Calculated properties

Task: estimate the HISS result for nitrogen incorporated in place of oxygen in an amorphous InGaZnO₄ network quenched at 3 kelvin per picosecond (remark: a learned potential made the glass; not checked against measurements, and a related check on crystals missed).
Answer: standard deviation among sites of the thermodynamic charge transition level (+1/-1) 0.22 eV and std. dev. among sites of the +1/-1 transition energy level w.r.t. the VBM 0.22 eV